First-principles data

When C at the coincidence-site interface joining Mo(110) to TiN(001) (one solute atom per 0.84 nm², matched at 12:10 surface cells, rotated by 26.2°, TiN strained by -1.9% and -4.1%) is calculated with r2SCAN meta-GGA (remark: not checked against measurements; an idealized interface, with no sites tried inside the TiN; the fracture surfaces are metastable), the free-surface segregation energy from an interstitial site in bulk Mo (negative if bound) (solute on the Mo fracture surface) is -2.30 eV.
We ran r2SCAN meta-GGA on Sn on Si's site next to interstitial C in diamond cubic Si [Fd-3m] (charge 0, Cs symmetry, local vibrational mode: the 3rd highest of 3, mostly of atoms other than the defect's C) and found that its share of the mode's kinetic energy (on a Si 1.79 Å from the defect's C) is 0.33, its share of the mode's kinetic energy (on a Si 1.78 Å from the defect's C) is 0.31 and its share of the mode's kinetic energy (on a Si 1.74 Å from the defect's C) is 0.14.
When HBr adsorbed on hydroxylated anatase TiO2(001), with 4.7 terminal OH per nm² (coverage 0.78 per nm², intact) is calculated with ωB97M-V//r2SCAN+rVV10 (remark: not checked against measurements; the real surface's reconstruction is left out; at best metastable, as a reacted form is lower in r2SCAN+rVV10), the adsorption energy (negative if bound) is -0.32 eV.
We ran HSE06 on r2SCAN geometries on a Zn atom (with a share of the trapped electrons; neighbours O at 1.95, 1.95 and 2.04 Å; nearest metal Zn at 2.51 Å; 1.44 Å from the defect) at an O vacancy (charge 0; the missing O was bonded to 1 In, 1 Ga and 2 Zn; nearest metals Zn at 1.4 Å, Zn at 1.7 Å, In at 2.3 Å, Ga at 2.7 Å and Ga at 3.1 Å) in amorphous InGaZnO4 cooled from the melt at 3 K/ps (remark: such values missed their lab check; a learned potential made the glass; includes a lasting rearrangement of the glass) and found that its quadrupole coupling C_Q of ⁶⁷Zn is 18.7 MHz and its field-gradient asymmetry η is 0.61.
When an N atom (bonded to H, N and C; donating an H bond to O) of intact adsorbed benzotriazole on Ir(111), with a quarter layer of O in fcc hollows (2×2) (coverage 0.98 per nm²) is calculated with r2SCAN ΔSCF on r2SCAN+rVV10 geometries (remark: its lab check passed, but had no case like this), the core-level N 1s binding energy (from the Fermi level, calibrated to one measured line) is 400.42 eV.
We ran DFT-LDA on Be/Si co-substituted wurtzite GaN with cation-site fractions of 12.5% Be and 12.5% Si (stress-free, one quasi-random Ga36Be6Si6N48 cell) (remark: not checked against measurements) and found that its electromechanical coupling kt² is 1.1 %.
We ran harmonic transition-state theory on r2SCAN+rVV10//rev-vdW-DF2 on the decomposition of surface-bound SiHF3 to surface-bound SiF3 and hydrogen adatom on Ru(0001) (remark: the same calculation in rev-vdW-DF2 missed its lab check on barriers; it probably has a faster way to split; no saddle was found on the path) and found that its log10 of the forward rate constant in s⁻¹ (200 °C) is 11.3, its log10 of the forward rate constant in s⁻¹ (300 °C) is 11.6, its log10 of the forward rate constant in s⁻¹ (400 °C) is 11.9, its log10 of the backward rate constant in s⁻¹ (300 °C, per site at unit coverages) is -2.6 and its log10 of the reaction probability per collision from the gas (300 °C) is -0.8.
When interstitial B at the (103)[010] symmetric tilt grain boundary in C11b WSi2 (one solute atom per 1.00 nm²) is calculated with r2SCAN meta-GGA (remark: not checked against measurements), the Rice-Wang change in the work of separation per solute atom (negative if embrittling) (solute at its most stable site on either fracture surface) is -1.74 eV, the change in the work of separation per area (solute at its most stable site on either fracture surface) is -0.28 J/m² and the free-surface segregation energy from an interstitial site in bulk WSi2 (negative if bound) (solute at its most stable site on either fracture surface) is -3.58 eV.
We ran rev-vdW-DF2 on S substituting for Al at the coincidence interface of NiAl(110) with two sheets of graphene (one solute atom per 1.04 nm², matched at 9:20 surface cells, rotated by 30°, graphene strained by 0.8% and -1.2%) (remark: not checked against measurements; an idealized interface, with no sites tried inside the graphene) and found that its segregation energy from a substitutional site in bulk NiAl (negative if bound) (most stable site) is -1.71 eV.
We ran ωB97X-D3(BJ) on gaseous SiBrI2⁺ (singlet, cation of: bromodiiodosilyl radical) and found that its zero-point energy is 0.107 eV.
We ran ωB97M-V//ωB97X-D3(BJ) on PO2Br⁺ → O⁺ + POBr in the gas phase (remark: not checked against measurements) and found that its dissociation energy at 0 K is 6.84 eV.
We ran r2SCAN+rVV10 on Y adatom on a free-standing 1H-WS2 monolayer with two neighbouring V_S2 column vacancies, top and bottom S missing in each (where it lands) and found that its Bader charge of Y is 1.64 e, its Hirshfeld moment of Y is 0.07 μB, its net spin moment is 1 μB, its shortest Y-S distance is 2.72 Å and its shortest Y-W distance is 2.83 Å.
We ran DFT-LDA on an SnS-type monolayer of SnS (at +4% biaxial strain, uniform polarization reversal at fixed lattice) (remark: not checked against measurements) and found that its switching barrier is 10.61 meV per 4-atom cell.
We ran r2SCAN+rVV10 on a C atom (in C16H41N4Nb; bonded to 3 H and C; one of 9 alike) of reacted Nb(NtBu)(NEt2)3 (turned into C16H41N4Nb (with H2 from the slab, on O)) on SiO2(101) (α-cristobalite, single SiOH: 4.9 nm⁻²) (coverage 0.61 per nm²) (remark: other products may be lower) and found that its bond length C-H is 1.09 Å, its bond length C-C is 1.52 Å and its height above the adsorbate-free surface's top heavy atom is 1.6 Å.
When near-interface V_N, SiO2 on the polar faces of GaN (5.9 Å into the GaN from interface 2, the N face, (000-1), of GaN against SiO2, at a site bonded to 4 Ga, Fermi level at the VBM of GaN, against N2 molecules) is calculated with r2SCAN meta-GGA (remark: one site in one model; not checked against measurements), the formation energy (charge +2) is 1.94 eV, the formation energy (charge +1) is 1.83 eV, the formation energy (charge 0) is 4.20 eV and the formation energy (charge -1) is 6.73 eV.
We ran RPBE//rev-vdW-DF2 on the step in which surface-bound Al(N(CH3)2)2 and RhCl(CO)2 react to leave Al(N(CH3)2)2Cl and Rh(CO)2 bound to the (110) face of RhAl terminated by aluminum and rhodium (remark: this method puts whole depositions too far uphill) and found that its reaction energy (each species adsorbed separately) is -0.97 eV.
When GaN (wurtzite, P6_3mc) ((0001) film at 0% biaxial strain, single domain) is calculated with r2SCAN+rVV10 (remark: not checked against measurements), the piezoelectric constant d33,f of a clamped film (along its normal) is 1.96 pm/V.
We ran HSE06 (relaxed in HSE06) on interstitial H in amorphous In-Ga-Zn-O with an In:Ga:Zn atomic ratio of 1:3:2 (168-atom sample no. 1, Fermi level at the conduction band minimum, against ½H2) (remark: a learned potential made the glass; not checked against measurements; includes a lasting rearrangement of the glass) and found that its formation energy at the most stable site (charge -1, as a hydroxyl beside two trapped electrons) is -0.07 eV.
We ran PW6B95-D3(BJ)//ωB97X-D3(BJ) on an intermediate of the gas-phase ligand exchange Rh(Me-amd)(CO)2 + BH3 → RhH(CO)2 + BH2N(C(CH3)(NCH3))(CH3) (singlet, with both the old and the new bonds; Me-amd: N,N'-dimethylacetamidinate) (remark: not checked against measurements) and found that its enthalpy at 298 K relative to the separated reactants is -226.2 kJ/mol.
When interstitial Rh in amorphous W2C (relaxed from the largest voids, mean over sites) is calculated with RPBE on r2SCAN geometries (remark: the same calculation in r2SCAN missed its lab check; a learned potential made the glass; the glass settled further at some sites; other atoms move most in some hops; single hops understate the barrier to diffusion), the barrier of the easiest single hop is 2.14 eV and the solution energy at the easiest hop's saddle (against bulk Rh) is 2.52 eV.
We ran optB86b-vdW on r2SCAN geometries on molybdenum vacancy diffusion in Mo1 P1 [P-6m2, no. 187] (self-diffusion, rich limits set by the pure elements or spontaneous vacancies, ignoring other compounds) (remark: the same calculation in r2SCAN missed its lab check; a structure wasn't relaxed in its final electronic state; a saddle isn't fully relaxed; diffusion in real samples may be far faster) and found that its activation energy of diffusion with equilibrium vacancies (Mo-rich) is 6.22 eV and its activation energy of diffusion with equilibrium vacancies (P-rich) is 4.84 eV.
We ran PBEsol ΔSCF on HSE06 geometries on a Si atom (bonded to 4 O at 1.60 to 1.63 Å; 5.1 Å into the amorphous SiO2 from the interface) in a stack of SiO2/Si(110) interface (remark: atoms' shifts narrowly missed their lab check; one small model of the interface; the frozen core made Si's shifts 12% too large in test molecules; includes this model's interface dipole) and found that its core-level Si 2p binding-energy shift (relative to the mean line inside the Si) is 3.81 eV, its initial-state part of the Si 2p shift (relative to the mean line inside the Si) is 1.43 eV and its final-state (screening) part of the Si 2p shift (relative to the mean line inside the Si) is 2.38 eV.
We ran RPBE on an unsaturated bond on a Si atom bonded to three N atoms, close to the interface of Si3N4 on the polar faces of GaN (5.1 Å into the amorphous Si3N4 from interface 2, the N face, (000-1), of GaN against Si3N4, total charge 0, reaction: Si-H + HF → Si-F + H2) (remark: one path at one site in one model; not checked against measurements) and found that its energy of the initial state relative to the neutral passivated site alone and HF in the gas is 0.72 eV, its energy of the transition state relative to the neutral passivated site alone and HF in the gas is 2.29 eV, its energy of the final state relative to the neutral passivated site alone and HF in the gas is 1.72 eV and its reaction energy from separated reactants to separated products is -0.90 eV.
When the reaction O-H* + Ru(tmm)(CO)3 → O-Ru(CO)3(tmm·H)* (Ru(tmm)(CO)3 = tricarbonyl(trimethylenemethane)ruthenium) at a full inhibitor layer of acetic acid (bound by AcOH + OH* → C2H3O2* + H2O; 3.8 per nm²), less one molecule per cell, on disordered RuO2 layer on Ru(0001), with 3.8 OH per nm² (a model of ruthenium's native oxide) (1.57 nm² cell, gas at 10 Pa) is calculated with transition-state theory on optB88-vdW//r2SCAN+rVV10 (remark: not checked against measurements; its electronic state is in doubt; one patch of a glass that a learned potential made; other bonds change too; the product can fall back, so it assumes a further step that takes 1 s; the reference layer relaxed to a lower form; with estimated vibrations), the log10 of the net rate per site in s⁻¹, ignoring competing reactions (150 °C) is -11.3, the log10 of the net rate per site in s⁻¹, ignoring competing reactions (250 °C) is -11.8 and the log10 of the net rate per site in s⁻¹, ignoring competing reactions (350 °C) is -12.2.
When the gas-phase ion-pair formation e⁻ + CF2I → CF2⁺ + I⁻ + e⁻ is calculated with B2GP-PLYP-D3(BJ)//ωB97X-D3(BJ) (remark: not checked against measurements), the thermochemical threshold energy at 0 K is 9.15 eV.
When the reaction 6 Al(CH3CH(CH2)CH3)3(g) + 1/2 [ScCl3]2(g) → Al3Sc(s) + 3 Al(CH3CH(CH2)CH3)2Cl(g) + 12 CH3C(CH2)CH3(g) + 6 H2(g) is calculated with ωB97M-V with measured sublimation enthalpies and rev-vdW-DF2's formation energy of the solid (remark: this method missed its lab check), the reaction enthalpy at 298 K is 7.87 eV.
We ran r2SCAN+rVV10//rev-vdW-DF2 on the Ta(CH2)* ⟶ Ta* + CH2* dissociation on the Si-terminated (10-12) facet of TaSi2 (remark: the same calculation in rev-vdW-DF2 missed its lab check; the barrier may be too low, as DFT didn't follow the whole path) and found that its activation barrier from the adsorbed reactant is 1.15 eV.
When a nearest-neighbor Al_Hf–H_i pair in baddeleyite-type HfO2 (in its lowest form at each charge) is calculated with HSE06 hybrid DFT (remark: not checked against measurements), the lowest principal value of the elastic dipole (positive if it expands the crystal) (charge 0) is -10.8 eV, the middle principal value of the elastic dipole (positive if it expands the crystal) (charge 0) is -4.0 eV and the highest principal value of the elastic dipole (positive if it expands the crystal) (charge 0) is 1.6 eV.
When the initial uptake of bis(cyclopentadienyl)ruthenium after the inhibitor trimethoxy(propyl)silane (100 Pa; a layer with a one-molecule gap in each cell wherever it stays) on bare Ru(0001) versus amorphous SiO2 with 4.1 OH per nm² (precursor at 10 Pa) is calculated with transition-state theory on r2SCAN+rVV10 (no better than guessing on published processes) (remark: this method missed its lab check on sticking probabilities; first steps on ideal surfaces, not a film's selectivity; one patch of a glass that a learned potential made; the slab has a lower form; this approach missed its lab check on selectivity; uptake on Ru(0001) is rough), the log10 of the uptake rate on Ru(0001) over that on SiO2 (150 °C) is 18.1, the log10 of the uptake rate on Ru(0001) over that on SiO2 (250 °C) is 14.1 and the log10 of the uptake rate on Ru(0001) over that on SiO2 (350 °C) is 11.1.
We ran rev-vdW-DF2 on AlH3(N(CH3)3) adsorbed on Al-terminated Al3Ta(110) precovered with 3.6 N(CH3)2 per nm² (1.4 nm² cell) (remark: an adsorbed state may be short-lived) and found that its net Bader charge on the adsorbate is 0.00 e, its work function change on adsorption is -0.16 eV and its highest harmonic wavenumber of the adsorbate is 3048 cm-1.
When the model's 18 Ti atoms bonded to five N and one O in the electrode in a stack of amorphous SiO2 film with TiN(001) top and bottom electrodes and 1.7 × 10¹⁴ cm⁻² of extra oxygen is calculated with PBEsol on r2SCAN geometries (remark: atoms' shifts narrowly missed their lab check; one small model of the interface), the mean initial-state Ti 2p binding-energy shift (relative to the mean line inside the electrode) is 0.46 eV, the lowest initial-state Ti 2p binding-energy shift (relative to the mean line inside the electrode) is 0.02 eV and the highest initial-state Ti 2p binding-energy shift (relative to the mean line inside the electrode) is 0.94 eV.
When gaseous La(CF3)2⁻ (triplet, rearranged, anion of: bis(trifluoromethyl)lanthanum) is calculated with ωB97X-D3(BJ), the shortest La-C distance is 2.563 Å.